First-principles data

| crystal | space group | system | functional | remark | result |
|---|---|---|---|---|---|
| the reaction Si3H8* → SiH3SiH2SiH2* + H* on Co/Si-terminated CoSi(100) precovered with 1.3 iPr-amd per nm² | - | 1.56 nm² cell, iPr-amd: N,N'-diisopropylacetamidinate | r²SCAN+rVV10//rev-vdW-DF2 | the same calculation in rev-vdW-DF2 missed its lab check on clean surfaces' barriers; an adsorbate has partly split; an adsorbed state may be short-lived; it may split as it lands; no saddle, as the path falls straight to the products; the slab's lower magnetic state isn't used | energy of the highest point on the proposed path relative to the adsorbed reactant 0.36 eV |
| cubic yttrium oxide | Ia-3, no. 206 | missing Y atom paired with substitutional N on the O site, charge 0, spin 1, on the Y site with 6 O at a mean 2.28 Å, about C1 symmetry, nucleus: O with 3 Y at 2.13 to 2.24 Å, 3.56 Å from the atom with the most spin | DFT-HSE06 | - | ¹⁷O A-tensor eigenvalue of smallest magnitude -0.14 MHz; ¹⁷O HFC principal value A_ii (second largest in magnitude) -0.22 MHz; oxygen-17 hyperfine interaction tensor eigenvalue farthest from zero -1.91 MHz; A_iso^core(¹⁷O) 0.37 MHz |
| a-InZnO (In:Zn = 1:5) | - | O atom (bonded to 4 Zn at 1.90 to 2.10 Å), non-defective cell, melt-quench realization 6 | HSE06 on r²SCAN geometries | such values missed their lab check; a learned potential made the glass | electric quadrupole coupling constant C_Q of the O-17 nucleus -1.92 MHz |
| the gas-phase dissociative ionization e⁻ + MnCp(CO)(OH2) → Mn(CO)(OH2) + Cp⁺ + 2 e⁻ | - | - | ωB97M-V//ωB97X-D3(BJ) | not checked against measurements; a ground state's spin is unsure; spin-contaminated | thermochemical threshold at 0 K 11.68 eV |
| beta-Si3N4 | P63/m | C on Si's site next to Hf on Si's site, charge -3, spin 1/2, about C1 symmetry, nucleus: Hf with 5 N at 2.03 to 2.32 Å, part of the defect, 3.17 Å from the atom with the most spin | PBEsol on HSE06 geometries | - | site spin magnetisation (Voronoi-cell integration) 0.077 electrons |
| beta-Ga2O3 | C2/m | Al on Ga's site next to interstitial Li, charge +1, on the Ga site with 6 O at 1.94 to 2.07 Å | DFT-r2SCAN | such values missed their lab check | initial-state O 1s ΔBE referenced to the defect-free host (1 atom, distance to defect center 3.3 Å, algebraic minimum over 2 nonequivalent sites at that distance) 0.37 eV; O 1s BE(defective) − BE(pristine), initial state only, single atom, higher-valued of 2 kinds of site at 3.3 Å from the defect centre 0.55 eV; ΔE_B(O 1s) w.r.t. perfect bulk (initial-state approx., 1 atom, 3.4 Å from defect center) 0.21 eV; ΔE_B(O 1s) w.r.t. perfect bulk (initial-state approx., 1 atom, 3.5 Å from defect center) 0.39 eV; ΔE_B(O 1s) w.r.t. perfect bulk (initial-state approx., 1 atom, 4.7 Å from defect center) 0.52 eV; ΔE_B(O 1s) w.r.t. perfect bulk (initial-state approx., 1 atom, 5.2 Å from defect center) 0.52 eV |
| amorphous Ga-Zn oxide (Ga:Zn = 1:5) | - | O atom (bonded to 5 Zn; 2.00 Å from the defect) at an O vacancy (charge +2; the missing O was bonded to 4 Zn; nearest metals Zn at 1.9 Å, Zn at 2.0 Å, Zn at 2.3 Å, Zn at 2.4 Å and Ga at 2.9 Å) | DFT-r2SCAN | such values missed their lab check; a learned potential made the glass; the sign means little, as η is near 1 | electric quadrupole coupling constant C_Q of the O-17 nucleus 1.64 MHz; quadrupolar asymmetry parameter η_Q 0.94 |
| pre-reaction complex of the gas-phase protolysis W(CH3)4(OH)2 + H2O → W(CH3)3(OH)3 + CH4 | - | S = 0 | PW6B95-D3(BJ)//ωB97X-D3(BJ) | not checked against measurements | enthalpy relative to the separated reactants at 298 K -21.8 kJ/mol |
| diffusion of the pair of substitutional B and a vacancy on Si sites along the coincidence interface of tetragonal MoSi2(110) with Ta-terminated WC-type TaN(0001) | - | domain-matched at 4:9 surface unit cells, 0.1° twist, TaN carrying strains of 2.8% and 2.5% | DFT-r2SCAN | this method missed its lab check; an idealized interface | ΔE_seg (reference: same defect in bulk MoSi2, negative = segregation favored) -2.62 eV |
| InP (F-43m) with Ti on 3.12% of the In sites (6.1×10²⁰ cm⁻³) | - | periodic array of neutral dopants, at the undoped r2SCAN+rVV10 lattice, site symmetry -42m, no spin-orbit coupling | LAK on r²SCAN geometries | not checked against measurements; another form is close in energy, and other methods may prefer it | total spin moment per impurity 1 μ_B; μ(Ti) 0.82 μ_B; magnetization on the sites adjacent to Ti -0.08 μ_B |
| α-cristobalite SiO2(101) with 4.9 single silanols per nm² | - | reaction O-SnBr3* + H2O → O-SnBr2(OH)* + HBr (co-reactant's ligand exchange; following O-H* + SnBr4 → O-SnBr3* + HBr; the grafted Sn is bonded to one O of the surface), 1.63 nm² cell | rev-vdW-DF2//r²SCAN+rVV10 | r2SCAN+rVV10 missed its lab check on barriers | activation energy from the adsorbed state 1.06 eV; transition state energy E_TS referenced to the non-interacting reactants 0.20 eV; E_a,rev (from adsorbed products) 0.10 eV; maximum rise in energy from any state to a later one on the full reaction and desorption profile 1.41 eV |
| transition state of the gas-phase protolysis Ni(CH2CHCH2)Cp + HN(CH3)2 → Ni(N(CH3)2)Cp + CH3CHCH2 | - | singlet PES | ωB97X-D3(BJ) | - | length of the breaking Ni–C bond 2.07 Å; Mayer bond order of the scissile nickel–carbon bond 0.90; length of the breaking H–N bond 1.40 Å; Mayer bond order of the scissile hydrogen–nitrogen bond 0.27; Ni···N separation in the nascent bond 1.88 Å; Mayer bond order of the forming Ni-N bond 0.66 |